Computed values

With PBE+D3, we obtain for Cs5Rb6NaO12 (Pmm2) (remark: doubtful: the cell and its end members may not have kept one structure) a mixing enthalpy with respect to Pmmn CsRbO<sub>2</sub> and Pmmn RbNaO<sub>2</sub> of 18.09 meV/atom.